Computed values

cesium gold magnesium telluride CsAuMgTe2 [Cmme], under biaxial strain of +1.5% in the (010) plane by DFT-PBEsol (remark: without LO-TO splitting) → highest zone-center phonon frequency 277 cm-1
LiO8 [Cm], at 3 GPa by PET-OMAD-S (machine-learned potential) (remark: without LO-TO splitting) → highest zone-center phonon frequency 1519 cm-1
Ti4NbCo intermetallic [P4/mmm], applied [001]–[100] shear of +6.75% by MACE-MPA-0 (machine-learned potential) (remark: without LO-TO splitting) → highest zone-center phonon frequency 261 cm-1
NiAs-type ScTe, [1-100] axis strained by +2%, remaining dimensions unchanged by PET-MAD-S 1.6 (machine-learned potential) (remark: without LO-TO splitting) → highest zone-center phonon frequency 199 cm-1
gallium tantalum oxide GaTaO4 [F-43m] by WC (remark: without LO-TO splitting) → highest zone-center phonon frequency 1037 cm-1
silver copper scandium selenide AgCuSc2Se4 [I-42m] by DFT-PBEsol (remark: without LO-TO splitting) → highest zone-center phonon frequency 272 cm-1
La2RhNi2 intermetallic [Immm] by PET-OMat-S (machine-learned potential) (remark: without LO-TO splitting) → highest zone-center phonon frequency 206 cm-1
cesium potassium zinc antimonide Cs2K2ZnSb2 [R-3m] by SOGGA (remark: without LO-TO splitting) → highest zone-center phonon frequency 280 cm-1